Computed values

Within r²SCAN+rVV10, orthorhombic InTeCl in Pnnm is found to have an E_f of -0.9 eV/atom.
Within r2SCAN, Mn5C2 in C2/c is found to have an E_f of 0.0 eV/atom.
Within r2SCAN, LiGeCl3 in R-3 is found to have an E_f of -1.3 eV/atom.
Within r2SCAN, monoclinic GaPO3 in P2_1 is found to have an E_f of -1.9 eV/atom.
Within r²SCAN+rVV10, cubic Cu3NbSe2S2 in F-43m is found to have an E_f of -0.6 eV/atom.
Within r2SCAN, KLiZnSe2 in I-4m2 is found to have an E_f of -1.2 eV/atom.
β-ThNi2P2 was studied in r2SCAN, where its E_f equals -1.1 eV/atom.
orthorhombic Hf3ZnN in Cmcm was studied in r²SCAN+rVV10, where its E_f equals -1.0 eV/atom.